Simulation summary

| formula | case | method | remark | result |
|---|---|---|---|---|
| Pca2₁ ZrO₂ with Sc on 3.12% and Nb on 3.12% of the cation sites | zero stress, one Zr₃₀ScNbO₆₄ SQS supercell, coherent switching path through the t-phase | PBEsol | not checked against measurements | ferroelectric switching barrier 40.5 meV per formula unit; end-point energy difference of the switching path (final minus initial) at fixed dopant arrangement -0.2 meV per formula unit; spontaneous polarization Ps (half the switched charge along c) 54.5 μC cm⁻² |
| polar orthorhombic (Pca21) HfO2 with Ce on 6.25% of the cation sites | (001) film at -3% biaxial strain, one quasi-random Hf30Ce2O64 cell, lowest unconstrained path found for polarization reversal in 32 formula units | LDA | not checked against measurements; the path passes a structure below both polar states | ferroelectric switching barrier 34.6 meV per formula unit |
| polar orthorhombic (Pca21) Hf₀.₅Zr₀.₅O₂ with Ti on 6.25% of the cation sites | (111) layer under equibiaxial strain of 0%, one Hf₁₅Zr₁₅Ti₂O₆₄ special quasi-random cell, domain-wall-free switching with interchange of spacer and polar sublayers | HSE06 on r²SCAN+rVV10 geometries | not checked against measurements; may be too low, as this method's own top may lie elsewhere; another path to the same state is lower | ferroelectric switching barrier 37.5 meV per formula unit |
| Pca2₁ HfO₂ with La on 6.25% and Mo on 3.12% of the cation sites | stress-free cell, one SQS of composition Hf₂₉La₂MoO₆₄, uniform +P to -P reversal, polar ↔ spacer layers | r²SCAN+rVV10 | not checked against measurements; another path to the same state is lower | ferroelectric switching barrier 75.7 meV per formula unit |
| wurtzite AlN with Dy on 33.3% of the cation sites | stress-free, one quasi-random Al32Dy16N48 cell, uniform polarization reversal through the layered hexagonal structure | HSE06 on r²SCAN+rVV10 geometries | not checked against measurements | ferroelectric switching barrier 221.6 meV per formula unit |
| polar orthorhombic (Pca21) ZrO₂ with Cd on 3.12% of the cation sites and compensating vacancies on 1.56% of the O sites | zero stress, one Zr₃₁CdO₆₃ SQS supercell, coherent switching path through the t-phase | LDA | not checked against measurements | ferroelectric switching barrier 27.9 meV per formula unit; end-point energy difference of the switching path (final minus initial) at fixed dopant arrangement 9.0 meV per formula unit; spontaneous polarization Ps (half the switched charge along c) 51.7 μC cm⁻² |
| polar orthorhombic (Pca21) HfO₂ with Ca on 3.12% of the cation sites and compensating vacancies on 1.56% of the O sites | (111) film under +2% biaxial strain, one quasirandom Hf₃₁CaO₆₃ supercell, lowest of the unconstrained polarization-reversal paths found, 32 f.u. reversed | r2SCAN | not checked against measurements; the path passes a structure below both polar states | ferroelectric switching barrier 30.3 meV per formula unit |
| Pca2_1 ZrO₂:(La,Ce) with 6.25% La and 3.12% Ce on the cation sublattice and 1.56% charge-compensating V_O on the O sublattice | zero stress, one Zr₂₉La₂CeO₆₃ SQS supercell, coherent switching, oxygen moving across the cation planes, Pbcm pathway | LDA | not checked against measurements | ferroelectric switching barrier 122.5 meV per formula unit; end-point energy difference of the switching path (final minus initial) at fixed dopant arrangement -0.5 meV per formula unit; spontaneous polarization Ps (half the switched charge along c) 69.3 μC cm⁻² |